First-principles data

HSE predicts that the nitrogen–zinc complex (NO–ZnIn) in c-In2O3 (charge -1, spin 1/2, on the In site with 6 O at a mean 2.19 Å, about C1 symmetry, nucleus: In with 1 N at 2.16 Å and 5 O at 2.18 to 2.24 Å, 2.16 Å from the atom with the most spin) (remark: the isotropic part lacks core polarization) has a ¹¹⁵In isotropic hyperfine constant of -197 MHz and an axial hyperfine parameter b for indium-115 (with A∥ = a + 2b) of -3.26 MHz.